Calculated properties

According to transition-state theory with Eckart tunneling on PW6B95-D3(BJ)//ωB97X-D3(BJ), the gas-phase oxidative addition Ru(acac)2(CO) + CH3CH2I → Ru(C2H5)(acac)2I(CO) (acac: acetylacetonate) (remark: the same calculation in ωB97M-V missed its lab check on rates; part of the path wasn't followed, so the barrier may be higher; may be far slower at low pressure; backside and radical paths weren't searched) has a log10 rate constant (cm3 molecule-1 s-1, 100 °C, high-P limit) of -27.6, a log10 rate constant (cm3 molecule-1 s-1, 200 °C, high-P limit) of -25.0, a log10 rate constant (cm3 molecule-1 s-1, 300 °C, high-P limit) of -23.3 and a log10 rate constant (cm3 molecule-1 s-1, 400 °C, high-P limit) of -22.1. At the transition-state theory with Eckart tunneling on PBE0-D3(BJ)//ωB97X-D3(BJ) level, the protonolysis reaction W(CH3)5Cl(g) + HCl(g) → W(CH3)4Cl2(g) + CH4(g) (remark: the same calculation in ωB97M-V missed its lab check on rates) shows a log10 rate constant (cm3 molecule-1 s-1, 100 °C, high-P limit) of -19.7, a log10 rate constant (cm3 molecule-1 s-1, 200 °C, high-P limit) of -18.6, a log10 rate constant (cm3 molecule-1 s-1, 300 °C, high-P limit) of -17.8 and a log10 rate constant (cm3 molecule-1 s-1, 400 °C, high-P limit) of -17.2. At the transition-state theory with Eckart tunneling on PW6B95-D3(BJ)//ωB97X-D3(BJ) level, the bimolecular metathesis of gaseous SiH(CH3)2(N(CH3)2) and AlH3 to gaseous SiH2(CH3)(N(CH3)2) and AlH2(CH3) (remark: not checked against measurements) shows a log10 rate constant (cm3 molecule-1 s-1, 100 °C, high-P limit) of -21.1, a log10 rate constant (cm3 molecule-1 s-1, 200 °C, high-P limit) of -19.8, a log10 rate constant (cm3 molecule-1 s-1, 300 °C, high-P limit) of -18.9 and a log10 rate constant (cm3 molecule-1 s-1, 400 °C, high-P limit) of -18.2. According to transition-state theory with Eckart tunneling on PBE0-D3(BJ)//ωB97X-D3(BJ), the protonolysis reaction W(OH)3F3(g) + H2O(g) → W(OH)4F2(g) + HF(g) (remark: the same calculation in ωB97M-V missed its lab check on rates) has a log10 rate constant (cm3 molecule-1 s-1, 100 °C, high-P limit) of -22.6, a log10 rate constant (cm3 molecule-1 s-1, 200 °C, high-P limit) of -20.8, a log10 rate constant (cm3 molecule-1 s-1, 300 °C, high-P limit) of -19.6 and a log10 rate constant (cm3 molecule-1 s-1, 400 °C, high-P limit) of -18.8. According to transition-state theory with Eckart tunneling on PW6B95-D3(BJ)//ωB97X-D3(BJ), the bimolecular gas-phase exchange SiH(CH2CH3)(CH3)2 + Zn(C2H5)2 → SiH(CH2CH3)2(CH3) + Zn(C2H5)(CH3) (remark: not checked against measurements) has a log10 rate constant (cm3 molecule-1 s-1, 100 °C, high-P limit) of -42.1, a log10 rate constant (cm3 molecule-1 s-1, 200 °C, high-P limit) of -36.8, a log10 rate constant (cm3 molecule-1 s-1, 300 °C, high-P limit) of -33.3 and a log10 rate constant (cm3 molecule-1 s-1, 400 °C, high-P limit) of -30.8. According to transition-state theory with Eckart tunneling on ωB97M-V//ωB97X-D3(BJ), the gas-phase silylation reaction ReCl5 + SiH4 → Re(SiH3)Cl4 + HCl (remark: not checked against measurements; strong spin-orbit coupling is left out) has a log10 rate constant (cm3 molecule-1 s-1, 100 °C, high-P limit) of -26.3, a log10 rate constant (cm3 molecule-1 s-1, 200 °C, high-P limit) of -23.4, a log10 rate constant (cm3 molecule-1 s-1, 300 °C, high-P limit) of -21.4 and a log10 rate constant (cm3 molecule-1 s-1, 400 °C, high-P limit) of -20.0. At the transition-state theory with Eckart tunneling on PW6B95-D3(BJ)//ωB97X-D3(BJ) level, the bimolecular gas-phase exchange NbI5 + TiCl4 → NbClI4 + TiCl3I (remark: not checked against measurements; overstated, as the saddle lies below the reactants) shows a log10 rate constant (cm3 molecule-1 s-1, 100 °C, high-P limit) of -13.2, a log10 rate constant (cm3 molecule-1 s-1, 200 °C, high-P limit) of -13.7, a log10 rate constant (cm3 molecule-1 s-1, 300 °C, high-P limit) of -14.1 and a log10 rate constant (cm3 molecule-1 s-1, 400 °C, high-P limit) of -14.3. According to transition-state theory with Eckart tunneling on r2SCAN-D4//ωB97X-D3(BJ), the gas-phase ligand exchange between V(N(CH3)2)4 and Si2H6 yielding VH(N(CH3)2)3 and CH3N(CH3)SiH2SiH3 (remark: not checked against measurements) has a log10 rate constant (cm3 molecule-1 s-1, 100 °C, high-P limit) of -22.5, a log10 rate constant (cm3 molecule-1 s-1, 200 °C, high-P limit) of -21.0, a log10 rate constant (cm3 molecule-1 s-1, 300 °C, high-P limit) of -20.0 and a log10 rate constant (cm3 molecule-1 s-1, 400 °C, high-P limit) of -19.3. According to transition-state theory with Eckart tunneling on CCSD(T)//ωB97X-D3(BJ), the protonolysis reaction Sn(CH3)I3(g) + HI(g) → SnI4(g) + CH4(g) (remark: the same calculation in ωB97M-V missed its lab check on rates; its basis overbinds saddles with such heavy atoms, so the barrier is probably too low) has a log10 rate constant (cm3 molecule-1 s-1, 100 °C, high-P limit) of -34.1, a log10 rate constant (cm3 molecule-1 s-1, 200 °C, high-P limit) of -30.0, a log10 rate constant (cm3 molecule-1 s-1, 300 °C, high-P limit) of -27.2 and a log10 rate constant (cm3 molecule-1 s-1, 400 °C, high-P limit) of -25.2. At the transition-state theory with Eckart tunneling on CCSD(T)//ωB97X-D3(BJ) level, gas-phase abstraction from Zn(CH3)2 by NH2 to form Zn(CH2)(CH3) and NH3 (remark: this method's rates of abstraction were about tenfold off measurements; its basis overbinds saddles with such heavy atoms, so the barrier is probably too low) shows a log10 rate constant (cm3 molecule-1 s-1, 100 °C, high-P limit) of -16.6, a log10 rate constant (cm3 molecule-1 s-1, 200 °C, high-P limit) of -15.8, a log10 rate constant (cm3 molecule-1 s-1, 300 °C, high-P limit) of -15.3 and a log10 rate constant (cm3 molecule-1 s-1, 400 °C, high-P limit) of -14.8. According to transition-state theory with Eckart tunneling on PW6B95-D3(BJ)//ωB97X-D3(BJ), the bimolecular gas-phase exchange WBr5 + SiH2I2 → WBr4I + SiH2BrI (remark: not checked against measurements; strong spin-orbit coupling is left out) has a log10 rate constant (cm3 molecule-1 s-1, 100 °C, high-P limit) of -22.2, a log10 rate constant (cm3 molecule-1 s-1, 200 °C, high-P limit) of -21.0, a log10 rate constant (cm3 molecule-1 s-1, 300 °C, high-P limit) of -20.2 and a log10 rate constant (cm3 molecule-1 s-1, 400 °C, high-P limit) of -19.6. At the transition-state theory with Eckart tunneling on PBE0-D3(BJ)//ωB97X-D3(BJ) level, the gas-phase addition MoO2(acac)2 + BCl3 → MoO(BCl2O)(acac)2Cl (acac: acetylacetonate) (remark: not checked against measurements; overstated, as the saddle lies below the reactants; may be far slower at low pressure) shows a log10 rate constant (cm3 molecule-1 s-1, 100 °C, high-P limit) of -15.0, a log10 rate constant (cm3 molecule-1 s-1, 200 °C, high-P limit) of -15.2, a log10 rate constant (cm3 molecule-1 s-1, 300 °C, high-P limit) of -15.4 and a log10 rate constant (cm3 molecule-1 s-1, 400 °C, high-P limit) of -15.5. According to transition-state theory with Eckart tunneling on PW6B95-D3(BJ)//ωB97X-D3(BJ), the gas-phase ligand exchange Ti(N(CH3)2)2Cl2 + Al(CH3)3 → Ti(N(CH3)2)(CH3)Cl2 + Al(N(CH3)2)(CH3)2 (remark: not checked against measurements; overstated, as the saddle lies below the reactants) has a log10 rate constant (cm3 molecule-1 s-1, 100 °C, high-P limit) of -16.5, a log10 rate constant (cm3 molecule-1 s-1, 200 °C, high-P limit) of -16.3, a log10 rate constant (cm3 molecule-1 s-1, 300 °C, high-P limit) of -16.2 and a log10 rate constant (cm3 molecule-1 s-1, 400 °C, high-P limit) of -16.0. At the transition-state theory with Eckart tunneling on PBE0-D3(BJ)//ωB97X-D3(BJ) level, the protonolysis reaction TaClF4(g) + HCl(g) → TaCl2F3(g) + HF(g) (remark: the same calculation in ωB97M-V missed its lab check on rates) shows a log10 rate constant (cm3 molecule-1 s-1, 100 °C, high-P limit) of -16.1, a log10 rate constant (cm3 molecule-1 s-1, 200 °C, high-P limit) of -15.5, a log10 rate constant (cm3 molecule-1 s-1, 300 °C, high-P limit) of -15.1 and a log10 rate constant (cm3 molecule-1 s-1, 400 °C, high-P limit) of -14.8. According to transition-state theory with Eckart tunneling on PBE0-D3(BJ)//ωB97X-D3(BJ) (ωB97X-V for some structures), the bimolecular gas-phase exchange MoF5 + SiH2Cl2 → MoHF4 + SiHCl2F (remark: not checked against measurements) has a log10 rate constant (cm3 molecule-1 s-1, 100 °C, high-P limit) of -20.5, a log10 rate constant (cm3 molecule-1 s-1, 200 °C, high-P limit) of -19.4, a log10 rate constant (cm3 molecule-1 s-1, 300 °C, high-P limit) of -18.7 and a log10 rate constant (cm3 molecule-1 s-1, 400 °C, high-P limit) of -18.1. At the transition-state theory with Eckart tunneling on ωB97M-V//ωB97X-D3(BJ) level, the protonolysis reaction AlH(CH3)2(g) + CH3SH(g) → Al(CH3S)(CH3)2(g) + H2(g) (remark: this method missed its lab check on rates; overstated, as the saddle lies below the reactants) shows a log10 rate constant (cm3 molecule-1 s-1, 100 °C, high-P limit) of -14.7, a log10 rate constant (cm3 molecule-1 s-1, 200 °C, high-P limit) of -14.6, a log10 rate constant (cm3 molecule-1 s-1, 300 °C, high-P limit) of -14.5 and a log10 rate constant (cm3 molecule-1 s-1, 400 °C, high-P limit) of -14.4. At the transition-state theory with Eckart tunneling on ωB97M-V//ωB97X-D3(BJ) level, the gas-phase ligand exchange Ti(CH3)2Cp2 + BH3 → TiH(CH3)Cp2 + BH2CH3 (remark: not checked against measurements; overstated, as the saddle lies below the reactants) shows a log10 rate constant (cm3 molecule-1 s-1, 100 °C, high-P limit) of -13.8, a log10 rate constant (cm3 molecule-1 s-1, 200 °C, high-P limit) of -13.8, a log10 rate constant (cm3 molecule-1 s-1, 300 °C, high-P limit) of -13.7 and a log10 rate constant (cm3 molecule-1 s-1, 400 °C, high-P limit) of -13.7. At the transition-state theory with Eckart tunneling on PBE0-D3(BJ)//ωB97X-D3(BJ) level, the gas-phase protolysis Mo((CH3)3CN)2(N(CH3)2)2 + H2O2 → Mo((CH3)3CN)2(N(CH3)2)(OOH) + HN(CH3)2 (remark: the same calculation in ωB97M-V missed its lab check on rates; overstated, as the saddle lies below the reactants) shows a log10 rate constant (cm3 molecule-1 s-1, 100 °C, high-P limit) of -15.6, a log10 rate constant (cm3 molecule-1 s-1, 200 °C, high-P limit) of -15.7, a log10 rate constant (cm3 molecule-1 s-1, 300 °C, high-P limit) of -15.7 and a log10 rate constant (cm3 molecule-1 s-1, 400 °C, high-P limit) of -15.7. According to transition-state theory with Eckart tunneling on ωB97M-V//ωB97X-D3(BJ), the gas-phase protolysis Rh(EtCp)(CO)2 + CH3OH → Rh(CH3O)(CO)2 + EtCpH (EtCpH: 1-ethylcyclopentadiene) (remark: this method missed its lab check on rates) has a log10 rate constant (cm3 molecule-1 s-1, 100 °C, high-P limit) of -33.3, a log10 rate constant (cm3 molecule-1 s-1, 200 °C, high-P limit) of -27.9, a log10 rate constant (cm3 molecule-1 s-1, 300 °C, high-P limit) of -24.7 and a log10 rate constant (cm3 molecule-1 s-1, 400 °C, high-P limit) of -23.0. At the transition-state theory with Eckart tunneling on r2SCAN-D4//ωB97X-D3(BJ) level, the gas-phase ligand exchange SiH2(CH3)(N(CH3)2) + Al(CH3)3 → SiH(CH3)2(N(CH3)2) + AlH(CH3)2 (remark: not checked against measurements) shows a log10 rate constant (cm3 molecule-1 s-1, 100 °C, high-P limit) of -21.8, a log10 rate constant (cm3 molecule-1 s-1, 200 °C, high-P limit) of -20.5, a log10 rate constant (cm3 molecule-1 s-1, 300 °C, high-P limit) of -19.6 and a log10 rate constant (cm3 molecule-1 s-1, 400 °C, high-P limit) of -19.0. At the transition-state theory with Eckart tunneling on PBE0-D3(BJ)//ωB97X-D3(BJ) level, the gas-phase reaction Ru(C2H5)Cp(CO)2 + SiF(OH)(OSiH3)2 → Ru(OSiF(OSiH3)2)Cp(CO)2 + C2H6 (second reactant: a molecular model of a silanol beside a fluoride; surface modeled: silica) (remark: not checked against measurements; one step's saddle wasn't found in DFT) shows a log10 rate constant (cm3 molecule-1 s-1, 100 °C, high-P limit) of -33.3, a log10 rate constant (cm3 molecule-1 s-1, 200 °C, high-P limit) of -29.9, a log10 rate constant (cm3 molecule-1 s-1, 300 °C, high-P limit) of -27.7 and a log10 rate constant (cm3 molecule-1 s-1, 400 °C, high-P limit) of -26.1. At the transition-state theory with Eckart tunneling on r2SCAN-D4//ωB97X-D3(BJ) level, SiH2I2 + GeH2 → GeH3SiHI2 (insertion, gas phase) (remark: the same calculation in ωB97M-V missed its lab check on rates; part of the path wasn't followed, so the barrier may be higher; overstated, as the saddle lies below the reactants; may be far slower at low pressure) shows a log10 rate constant (cm3 molecule-1 s-1, 100 °C, high-P limit) of -9.6, a log10 rate constant (cm3 molecule-1 s-1, 200 °C, high-P limit) of -9.8, a log10 rate constant (cm3 molecule-1 s-1, 300 °C, high-P limit) of -10.3 and a log10 rate constant (cm3 molecule-1 s-1, 400 °C, high-P limit) of -10.7. According to transition-state theory with Eckart tunneling on PW6B95-D3(BJ)//ωB97X-D3(BJ), the gas-phase reaction Hf(MeCp)2(CH3)2 + cyclo[NHSiH2NHSiH2] → Hf(NHSiH2NHSiH2(cyclo[C(CH3)CHCHCHCH]))(MeCp)(CH3)2 (second reactant: a molecular model of a silazane ring of two Si; surface modeled: silicon nitride) (remark: not checked against measurements; a structure keeps a stray imaginary mode; a lower saddle may exist) has a log10 rate constant (cm3 molecule-1 s-1, 100 °C, high-P limit) of -34.6, a log10 rate constant (cm3 molecule-1 s-1, 200 °C, high-P limit) of -30.8, a log10 rate constant (cm3 molecule-1 s-1, 300 °C, high-P limit) of -28.2 and a log10 rate constant (cm3 molecule-1 s-1, 400 °C, high-P limit) of -26.4. According to transition-state theory with Eckart tunneling on PW6B95-D3(BJ)//ωB97X-D3(BJ), the bimolecular gas-phase exchange CoCl2 + SiH(CH3)3 → CoHCl + SiCl(CH3)3 (remark: not checked against measurements) has a log10 rate constant (cm3 molecule-1 s-1, 100 °C, high-P limit) of -20.1, a log10 rate constant (cm3 molecule-1 s-1, 200 °C, high-P limit) of -18.7, a log10 rate constant (cm3 molecule-1 s-1, 300 °C, high-P limit) of -17.8 and a log10 rate constant (cm3 molecule-1 s-1, 400 °C, high-P limit) of -17.2. At the transition-state theory with Eckart tunneling on PBE0-D3(BJ)//ωB97X-D3(BJ) level, the gas-phase abstraction Rh(MeCp)(chd) + CH3 → Rh(cyclo[CH2CHCHCHCHCH])(MeCp) + CH4 (chd: 1,3-cyclohexadiene) (remark: not checked against measurements) shows a log10 rate constant (cm3 molecule-1 s-1, 100 °C, high-P limit) of -15.0, a log10 rate constant (cm3 molecule-1 s-1, 200 °C, high-P limit) of -14.6, a log10 rate constant (cm3 molecule-1 s-1, 300 °C, high-P limit) of -14.4 and a log10 rate constant (cm3 molecule-1 s-1, 400 °C, high-P limit) of -14.2. According to transition-state theory with Eckart tunneling on ωB97M-V//ωB97X-D3(BJ), RhH(CO)4 + GeH2 → Rh(GeH3)(CO)4 (insertion, gas phase) (remark: this method missed its lab check on rates; a lower saddle may exist; overstated, as the saddle lies below the reactants; may be far slower at low pressure) has a log10 rate constant (cm3 molecule-1 s-1, 100 °C, high-P limit) of -11.8, a log10 rate constant (cm3 molecule-1 s-1, 200 °C, high-P limit) of -12.2, a log10 rate constant (cm3 molecule-1 s-1, 300 °C, high-P limit) of -12.4 and a log10 rate constant (cm3 molecule-1 s-1, 400 °C, high-P limit) of -12.5. According to transition-state theory with Eckart tunneling on PW6B95-D3(BJ)//ωB97X-D3(BJ), the gas-phase ligand exchange BBr3 + Al(CH3)2Cl → BBr2Cl + Al(CH3)2Br (remark: not checked against measurements; overstated, as the saddle lies below the reactants) has a log10 rate constant (cm3 molecule-1 s-1, 100 °C, high-P limit) of -12.4, a log10 rate constant (cm3 molecule-1 s-1, 200 °C, high-P limit) of -13.0, a log10 rate constant (cm3 molecule-1 s-1, 300 °C, high-P limit) of -13.3 and a log10 rate constant (cm3 molecule-1 s-1, 400 °C, high-P limit) of -13.5. At the transition-state theory with Eckart tunneling on PBE0-D3(BJ)//ωB97X-D3(BJ) level, SiH2I2 + SiHCl → SiH2ClSiHI2 (insertion, gas phase) (remark: the same calculation in ωB97M-V missed its lab check on rates; may be far slower at low pressure) shows a log10 rate constant (cm3 molecule-1 s-1, 100 °C, high-P limit) of -10.8, a log10 rate constant (cm3 molecule-1 s-1, 200 °C, high-P limit) of -11.6, a log10 rate constant (cm3 molecule-1 s-1, 300 °C, high-P limit) of -12.1 and a log10 rate constant (cm3 molecule-1 s-1, 400 °C, high-P limit) of -12.4. At the transition-state theory with Eckart tunneling on PBE0-D3(BJ)//ωB97X-D3(BJ) level, the gas-phase oxidative addition Pt(CH2CHCH2)2 + HCl → PtH(CH2CHCH2)2Cl (remark: the same calculation in ωB97M-V missed its lab check on rates; may be far slower at low pressure) shows a log10 rate constant (cm3 molecule-1 s-1, 100 °C, high-P limit) of -24.3, a log10 rate constant (cm3 molecule-1 s-1, 200 °C, high-P limit) of -21.9, a log10 rate constant (cm3 molecule-1 s-1, 300 °C, high-P limit) of -20.2 and a log10 rate constant (cm3 molecule-1 s-1, 400 °C, high-P limit) of -19.1. According to transition-state theory with Eckart tunneling on r2SCAN-D4//ωB97X-D3(BJ), the gas-phase protolysis Ti(NH2)2Cl2 + NH3 → Ti(NH2)3Cl + HCl (remark: the same calculation in ωB97M-V missed its lab check on rates) has a log10 rate constant (cm3 molecule-1 s-1, 100 °C, high-P limit) of -21.7, a log10 rate constant (cm3 molecule-1 s-1, 200 °C, high-P limit) of -19.5, a log10 rate constant (cm3 molecule-1 s-1, 300 °C, high-P limit) of -18.4 and a log10 rate constant (cm3 molecule-1 s-1, 400 °C, high-P limit) of -17.6. According to transition-state theory with Eckart tunneling on PW6B95-D3(BJ)//ωB97X-D3(BJ), the protonolysis reaction GaH(C2H5)2(g) + H2(g) → GaH2(C2H5)(g) + C2H6(g) (remark: the same calculation in ωB97M-V missed its lab check on rates) has a log10 rate constant (cm3 molecule-1 s-1, 100 °C, high-P limit) of -29.3, a log10 rate constant (cm3 molecule-1 s-1, 200 °C, high-P limit) of -25.9, a log10 rate constant (cm3 molecule-1 s-1, 300 °C, high-P limit) of -23.6 and a log10 rate constant (cm3 molecule-1 s-1, 400 °C, high-P limit) of -21.9. At the transition-state theory with Eckart tunneling on r2SCAN-D4//ωB97X-D3(BJ) level, the gas-phase ligand exchange Mo((CH3)3CN)2(N(CH3)2)2 + SiH2Cl2 → Mo((CH3)3CN)2(N(CH3)2)Cl + SiH2ClN(CH3)2 (remark: not checked against measurements; overstated, as the saddle lies below the reactants) shows a log10 rate constant (cm3 molecule-1 s-1, 100 °C, high-P limit) of -19.2, a log10 rate constant (cm3 molecule-1 s-1, 200 °C, high-P limit) of -18.9, a log10 rate constant (cm3 molecule-1 s-1, 300 °C, high-P limit) of -18.6 and a log10 rate constant (cm3 molecule-1 s-1, 400 °C, high-P limit) of -18.4.